Calculated properties

Cs8NiPt3As8 (C2/m), (100) slab, slab: large by the study of adsorption in HSE06 (starting from r2SCAN's structures) → adsorption energy of CO by HSE06 -0.52 eV
ZrGe8Si3Se24 (C2), (100) slab by the study of adsorption in HSE06 (starting from r2SCAN+rVV10's structures) → adsorption energy of CO by HSE06 -0.07 eV
NiMn4O5 (I4/m), (001) slab, slab: large by the study of adsorption in HSE06 (starting from r2SCAN's structures) → adsorption energy of CO by HSE06 -0.13 eV
SmZnAsO (P4/nmm), (102) slab by the study of adsorption in HSE06 (starting from r2SCAN's structures) → adsorption energy of CO by HSE06 -0.31 eV
Cu2ZnSiSe2S2 (C2), (100) slab, slab: large by the study of adsorption in HSE06 (starting from r2SCAN's structures) → adsorption energy of CO by HSE06 -0.57 eV
IrCu (P4/nmm), (001) slab by the study of adsorption in HSE06 (starting from r2SCAN's structures) → adsorption energy of CO by HSE06 -0.91 eV
MnGa2O4 (Fd-3m), (100) surface, slab: large by the study of adsorption in HSE06 (starting from r2SCAN's structures) → adsorption energy of CO by HSE06 -0.45 eV
SmTiO2N (Pmn21), (010) surface by the study of adsorption in HSE06 (starting from r2SCAN's structures) → adsorption energy of CO by HSE06 -0.32 eV
CuZn4AlS6 (C2), (101) slab, slab: large by the study of adsorption in HSE06 (starting from r2SCAN's structures) → adsorption energy of CO by HSE06 -0.64 eV
Mg2BeZn3P4 (P-3m1), (0001) slab by the study of adsorption in HSE06 (starting from r2SCAN's structures) → adsorption energy of CO by HSE06 -0.50 eV
CoSiN2 (Pna21), (100) slab, slab: large by the study of adsorption in HSE06 (starting from r2SCAN+rVV10's structures) → adsorption energy of CO by HSE06 -0.80 eV
Ba3Ta2VO9 (P-3m1), (01-12) slab, slab: large by the study of adsorption in HSE06 (starting from r2SCAN's structures) → adsorption energy of CO by HSE06 -0.89 eV
BaScHfAsSe3 (Pnma), (100) slab by the study of adsorption in HSE06 (starting from r2SCAN's structures) → adsorption energy of CO by HSE06 -0.53 eV
Nb3In2C2 (P-3m1), (0001) slab by the study of adsorption in HSE06 (starting from r2SCAN's structures) → adsorption energy of CO by HSE06 -0.04 eV
half-Heusler HfCoSb (F-43m), (110) slab, slab: large by the study of adsorption in HSE06 (starting from r2SCAN+rVV10's structures) → adsorption energy of CO by HSE06 -2.73 eV
beta-Hg2MoO4 (P21/c), (102) surface by the study of adsorption in HSE06 (starting from r2SCAN+rVV10's structures) → adsorption energy of CO by HSE06 -0.06 eV